Computed values

monoclinic SrCa3Zn [Cm, No. 8], Sr_{i}[0], 30-atom cell by r2SCAN → maximum host-atom displacement 3.531 Å
hexagonal Zr10In3Bi3 [P-62m, No. 189], N_{i}[0], 32-atom cell by r2SCAN → maximum host-atom displacement 0.200 Å
cubic Pd3Sb2S2 [I213, No. 199], V_{S}[0], 28-atom cell by r2SCAN (remark: doubtful: the cells may differ in a second way, such as a distortion that only some of them made, so their differences needn't come from the stated change) → maximum host-atom displacement 0.663 Å
orthorhombic Zn5Se4Te [Imm2, No. 44], Li_{i}[0], 30-atom cell by r2SCAN → maximum host-atom displacement 0.217 Å
Cs2AuCuSe2 [C2/m], neutral O interstitial, 36-atom cell by PBEsol → maximum host-atom displacement 0.291 Å
triclinic MgCoZn11 [P-1, No. 2], V_{Zn}[0] (next to 1 Co, 1 Mg and 12 Zn), 26-atom cell by r2SCAN → maximum host-atom displacement 2.166 Å
tetragonal Cd5STe4 [I-4m2, No. 119], Te_{i}[0], 30-atom cell by r2SCAN → maximum host-atom displacement 1.408 Å
orthorhombic Sr2Rh5Zn5 [Pmmm, No. 47], B_{i}[0], 24-atom cell by r2SCAN → maximum host-atom displacement 0.522 Å
Ga3NAs2 [C2221], neutral Ga vacancy (next to 1 N), 24-atom cell by r2SCAN → maximum host-atom displacement 1.169 Å
Ba5Mg4In4 [P-1], neutral H interstitial, 26-atom cell by r2SCAN → maximum host-atom displacement 0.121 Å
orthorhombic TaAl2 [Pnma, No. 62], O_{i}[0], 24-atom cell by r2SCAN → maximum host-atom displacement 0.241 Å
hexagonal Li2IrSi3 [P63/mmc, No. 194], N_{i}[0], 36-atom cell by r2SCAN → maximum host-atom displacement 0.189 Å